compound  symmetry  system  functional  result
rhombohedral SnGeO₃  R-3, #148  -  DFT-HSE06  complexity factor of the holes in HSE06 1.2; hole mass in HSE06, in the lightest direction 0.33 mₑ; hole mass in HSE06, in the heaviest direction 0.90 mₑ; least vertical distance from the holes' band to the next, near its edge, in HSE06 2.48 eV; assured complexity factor of the holes in HSE06 1.2; assured density-of-states mass of the holes in HSE06 0.63 mₑ
orthorhombic Hf₂TaAl  Cmcm, #63  (010) surface  DFT-r2SCAN  surface energy 2.2 J/m²
tetragonal NiPd₄O₅  P4₂/m, #84  temperature: 300  Boltzmann equation in PET-MAD, on a structure that the potential relaxed and DFT didn't  mean lattice thermal conductivity at 300 K by the Boltzmann equation in a learned potential 58.23 W/(m K); lattice thermal conductivity in its best direction at 300 K by the Boltzmann equation in a learned potential 62.75 W/(m K); lattice thermal conductivity in its worst direction at 300 K by the Boltzmann equation in a learned potential 55.97 W/(m K); ratio of the best direction's lattice thermal conductivity to the worst's at 300 K by the Boltzmann equation in a learned potential 1.12; mean lattice thermal conductivity with one isotope of each element at 300 K by the Boltzmann equation in a learned potential 64.16 W/(m K); mean width of the phonons, as a share of their frequency, at 300 K by the Boltzmann equation in a learned potential 0.36 %
AgCuHgSiTe4  I-4  -  DFT-HSE06  calculated least direct gap 0.67 eV
trigonal Rb₂HfTe₂F  P-3m1, #164  -  r²SCAN+rVV10  bulk modulus 37 GPa
Ba8Pb2Sn3Sb3O24  Pm-3m  -  DFT-r2SCAN  volume 15 Å³ per atom
cubic In₂WN₄  Fd-3m, #227  -  DFT-r2SCAN  volume 13 Å³ per atom
CaF2-type CoSi₂  -  spin-orbit: if heavy  DFT-r2SCAN  phonon-limited resistivity at 300 K along the best direction in r2SCAN, with any correction for spin-orbit coupling 9.01 μΩ cm; ratio of the highest to the lowest resistivity by direction in r2SCAN, with any correction for spin-orbit coupling 1.00; phonon-limited resistivity at 77 K by Ziman's formula in r2SCAN, with any correction for spin-orbit coupling 0.74 μΩ cm; rise of the phonon-limited resistivity with temperature at 300 K in r2SCAN, with any correction for spin-orbit coupling 0.419 % per K; Drude lifetime of the electrons at 300 K in r2SCAN, with any correction for spin-orbit coupling 12.6 fs; plasma energy in r2SCAN, with any correction for spin-orbit coupling 6.55 eV
tetragonal Pb₂HfO₄  P4₂/mbc, #135  -  r²SCANh  static dielectric constant 15
triclinic AgCuF₄  P-1, #2  -  r²SCAN+U  shear modulus 18.4 GPa; Young's modulus 50.1 GPa
triclinic MnVO₄  P-1, #2  double counting: following, bands: pbesol, kelvin: 600, wavelength: 633  PBEsol+DMFT at 600 K with no U on the anions, paramagnetic, at long wavelengths  long-wave refractive index by DMFT 2.88
cubic ZrRhSn  F-43m, #216  -  DFT-r2SCAN  volume 21 Å³ per atom
cubic Ta₃Ru  Fm-3m, #225  (110) surface  DFT-r2SCAN  work function 4.6 eV
rhombohedral ordered MgSe₀.₅S₀.₅  R3m, #160  -  DFT-r2SCAN  density 2.71 g/cm³; energy above competing phases 28 meV/atom; cohesive energy 3.77 eV/atom
cubic RhB  F-43m, #216  -  r²SCAN+rVV10  calculated band gap 0.3 eV
hexagonal Mg₂BN₂Br  P-6m2, #187  temperature: 300  DFT-HSE06  lattice thermal conductivity along c at 300 K by the Boltzmann equation in HSE06 5.12 W/(m K)